compound  space group  case  method  remark  result
Mg₂Cd₂S₃Se  Cmmm  V_Cd× center, 32-atom cell, chemical potentials of the pure elements  r²SCAN  -  E_f 3.10 eV
barium silver vanadium selenide BaAg₂VSe₄  I222  -  HSE  -  calculated band gap 0.00 eV
TaV5C6  C2/m  neutral V vacancy (site 3 of 3), 36-atom cell  SG4  -  DOS within ~0.4 eV of EF 0.476 states/eV per atom
Li₂PbO₃ (lithium metaplumbate)  C2/c  -  HSEsol  -  calculated direct gap Eg,dir 2.524 eV
H₂V₂O₅  C2/m  -  PBEsol+DMFT  -  max. long-lived d moment (PM state) 0.705 μ_B; largest instantaneous d-shell moment m_inst 1.585 μ_B; mass enhancement factor 2.120
V-Rh compound VRh  -  slab model of the (001) surface, approximately 13 Å thick, indexed in the ordered unit cell, with Ru on the outermost Rh sites  GGA-PBEsol  -  work function 4.86 eV
PdSe6Br2  P-1  neutral Br vacancy, 27-atom cell  DFT-LDA  -  total magnetization of the cell 1 μ_B; largest local spin magnetic moment μ_spin 0.383 μ_B
barium magnesium copper antimonide Ba₃Mg₂Cu₂Sb₄  P-3m1  P_Sb center (4-fold site), 1 of 16 replaced  HSE  -  calculated largest eigenvalue gap in the neighborhood of the Fermi level 0.685 eV; calculated gap between the highest occupied and lowest unoccupied levels 0.685 eV
Sr6LiMgIn4  C2/m  -  HSE  -  calculated band gap 0.00 eV
In₅Ga₃As₄Sb₄  P1  As_Ga× center (site 2 of 3), 32-atom cell, chemical potentials of the pure elements  GGA-PBEsol  -  E_f 1.29 eV
barium palladium germanide BaPdGe  P2₁3  (001) facet, 13.5 Å thick film  HSE  -  work function 2.95 eV
calcium indium nitride CaInN  P4/nmm  (110) facet, 10.2 Å thick film  MS0  doubtful  DOS within ~0.2 eV of EF 0.164 states/eV per atom
CuInS₂ (copper indium sulfide)  R3m  (11-20) facet, 5.8 Å thick film  PET-MAD-S 1.6+D3(BJ) (machine-learned potential)  -  specific surface energy 0.62 J m-2
Rb₂Be₈As₅P  P2/m  -  PET-MAD-S 1.6 (machine-learned potential)  -  shear sound speed (polycrystalline) 3.492 km/s; Debye temperature (elastic) 441.2 K
Cu-Zn compound CuZn₁₅  P-6m2  Ga_Zn center (site 1 of 5), 1 of 45 replaced  BEEF-vdW  doubtful: it includes the strain energy of another functional's geometry  substitutional energy 0.22 eV
Mg₄Zn₄S₃O₂SeTe₂  Pmm2  -  r²SCAN  -  average distance between each Mg atom and its closest neighbour 2.267 Å
SrGe₂P₂  R-3m  -  r2SCAN+rVV10  -  DOS within ~0.2 eV of EF 0.045 states/eV per atom
HfTi₃C₂As₂  P3m1  Ta_Ti center (site 1 of 3), 1 of 12 replaced  r²SCAN  -  substitutional energy 0.34 eV
strontium palladium nickel germanide Sr₂PdNi₃Ge₄  C222  As_Ge center (site 1 of 3), 1 of 12 replaced  v2-sregTM  -  DOS within ~0.4 eV of EF 0.571 states/eV per atom
In2TeSe  P63mc  sheet, 1 layer  r2SCAN+D3(BJ)  -  calculated direct gap Eg,dir 1.583 eV
Nb-Co compound Nb₂Co  I4/mcm  (101) facet, 9.6 Å thick film  DFT-LDA  doubtful: it includes the strain energy of another functional's geometry  specific surface energy 2.95 J m-2
strontium nitride SrN₆  Fddd  Si_N center (3-fold site), 1 of 36 replaced  PBEsol+D3(BJ)  -  total magnetization of the cell 1 μ_B; largest local spin magnetic moment μ_spin 0.346 μ_B
Mg-Zn-Ga compound Mg₄ZnGa  -  slab model of the (110) surface, ≈12 Å thick, Ga → In substitution at the outermost Ga sites  WC  doubtful  DOS within ~0.2 eV of EF 0.467 states/eV per atom
Ti-Nb-Co compound Ti₅NbCo₆  C2/m  Fe_Co center (next to 5 Co, 2 Nb and 6 Ti), 1 of 12 replaced  GGA-PBEsol  doubtful: it relaxed to a cell whose proportions differ from the given one's by over 8%  DOS within ~0.4 eV of EF 0.943 states/eV per atom